Calculated properties

crystal, case, method, remark, "highest temperature of the ALD window, scanned from 50 to 400 °C [°C]"
"thermal ALD of TiSi on Si-terminated TiSi(210) (axes b < c < a) from Ti(N(CH3)2)4, then SiHCl3, then H2", "doses: 10 Pa for 2 s then 100 Pa for 10 s then 100 Pa for 10 s, with 5 s purges", a mean-field microkinetic model on rev-vdW-DF2 (worse than guessing on published processes), "this model missed its lab check; growth from the precursor alone may be false; the model has no sink for the precursor's carbon, so any that stays limits growth; no sign that the precursor is stable; some by-products' volatility is assumed; whether it grows is reversed if a metal atom can join or leave the film with one halogen; saturation is unsure, as dense layers rebuild the surface; rests on which adsorbates are assumed to crowd each other; the precursor may go on decomposing, so the real window may end far lower; the film may be impure; a dose's limit may be the assumed depth at some temperatures; near this end, the deposit may be partly another silicide or the metal", 400
"thermal ALD of Ir on Ir(100) from Ir(C2H4)2Cp, then H2", "doses: 10 Pa for 2 s then 100 Pa for 10 s, with 5 s purges", a mean-field microkinetic model on rev-vdW-DF2 (worse than guessing on published processes), "this model missed its lab check; the model has no sink for the precursor's carbon, so any that stays limits growth; no sign that the precursor is stable; the precursor may go on decomposing, so the real window may end far lower; the film may be impure", 400
Cu(P(CH3)3)Cp + O3 thermal ALD process for Cu on Cu(111), "doses: 10 Pa for 2 s then 100 Pa for 10 s, with 5 s purges", a mean-field microkinetic model on rev-vdW-DF2 (worse than guessing on published processes), "this model missed its lab check; the growth of metal is probably false, as such processes give oxides; the precursor already loosens a ligand as it lands; the model has no sink for the precursor's carbon, so any that stays limits growth; no sign that the precursor is stable; saturation is unsure, as dense layers rebuild the surface; rests on which adsorbates are assumed to crowd each other; the precursor may go on decomposing, so the real window may end far lower; the film may be impure", 400
"thermal ALD of Pt on Pt(111) from Pt(CH3)2(CO)2, then N2H4", "doses: 10 Pa for 2 s then 100 Pa for 10 s, with 5 s purges", a mean-field microkinetic model on optB88-vdW//rev-vdW-DF2 (worse than guessing on published processes), "this model missed its lab check; the model has no sink for the precursor's carbon, so any that stays limits growth; no sign that the precursor is stable", 400
Ni growth on the Ni(111) surface by thermal ALD with Ni(acac)2/O3/H2 cycles, "doses: 10 Pa for 2 s then 100 Pa for 10 s then 100 Pa for 10 s, with 5 s purges, acac: acetylacetonate", a mean-field microkinetic model on r2SCAN+rVV10//rev-vdW-DF2 (worse than guessing on published processes), "this model missed its lab check; the model has no sink for the precursor's carbon, so any that stays limits growth; no sign that the precursor is stable", 400
"thermal-mode ALD Co on Co(0001) (precursor: Co(CH2CHCH2)(CO)3, co-reactant: O3)", "doses: 10 Pa for 2 s then 100 Pa for 10 s, with 5 s purges", a mean-field microkinetic model on RPBE//rev-vdW-DF2 (worse than guessing on published processes), "this model missed its lab check; the growth of metal is probably false, as such processes give oxides; the model has no sink for the precursor's carbon, so any that stays limits growth; no sign that the precursor is stable; saturation is unsure, as dense layers rebuild the surface", 400
thermal ALD of ruthenium on (10-11)-oriented ruthenium by sequential exposure to Ru(dmpd)2 and O2, "doses: 10 Pa for 2 s then 100 Pa for 10 s, with 5 s purges, dmpd: 2,4-dimethylpentadienyl", a mean-field microkinetic model on optB88-vdW//rev-vdW-DF2 (worse than guessing on published processes), "this model missed its lab check; the model has no sink for the precursor's carbon, so any that stays limits growth; no sign that the precursor is stable; saturation is unsure, as dense layers rebuild the surface", 400
"Rh-on-Rh(211) thermal ALD (precursor: Rh(COD)(acac), reactant: H2)", "doses: 10 Pa for 2 s then 100 Pa for 10 s, with 5 s purges, acac: acetylacetonate, cod: 1,5-cyclooctadiene", a mean-field microkinetic model on rev-vdW-DF2 (worse than guessing on published processes), "this model missed its lab check; every site acts as a step edge in the model; the precursor already loosens a ligand as it lands; the model has no sink for the precursor's carbon, so any that stays limits growth; no sign that the precursor is stable; rests on which adsorbates are assumed to crowd each other; the precursor may go on decomposing, so the real window may end far lower; the film may be impure", 400